compound & symmetry & functional & result \\
\hline
RbPO3 (rubidium metaphosphate) & #14 & r2SCAN & elastic stiffness constant C11 42.5 GPa; elastic stiffness constant C12 15.8 GPa; elastic stiffness constant C13 21.0 GPa; elastic stiffness constant C22 66.1 GPa; elastic stiffness constant C23 19.9 GPa; elastic stiffness constant C33 47.1 GPa \\
Na2CaHgSb2 & Pmc21 & r2SCAN+rVV10 & elastic stiffness constant C44 19.1 GPa; elastic stiffness constant C55 20.4 GPa; elastic stiffness constant C66 12.1 GPa \\
cubic perovskite barium plumbate & - & r2SCAN & elastic stiffness constant C11 235 GPa; elastic stiffness constant C12 63.8 GPa; elastic stiffness constant C44 63.3 GPa \\
Ti2Fe4Al3 & P-3m1 & r2SCAN & elastic stiffness constant C11 326 GPa; elastic stiffness constant C12 92.3 GPa; elastic stiffness constant C13 57.4 GPa; elastic stiffness constant C33 364 GPa; elastic stiffness constant C44 87.6 GPa; elastic stiffness constant C14 32.0 GPa \\
Sr3Te4O11 & #2 & r2SCAN & elastic stiffness constant C45 -0.3 GPa; elastic stiffness constant C46 -3.6 GPa; elastic stiffness constant C56 -2.7 GPa \\
ordered MnAs0.75P0.25 & #25 & r2SCAN & elastic stiffness constant C44 62.0 GPa; elastic stiffness constant C55 36.6 GPa; elastic stiffness constant C66 62.8 GPa \\
C16H8Cl2N6NiO4 & #2 & r2SCAN+rVV10 & elastic stiffness constant C45 -5.9 GPa; elastic stiffness constant C46 -0.2 GPa; elastic stiffness constant C56 1.9 GPa \\
C6H11NO4 & #5 & r2SCAN+rVV10 & elastic stiffness constant C46 -0.1 GPa \\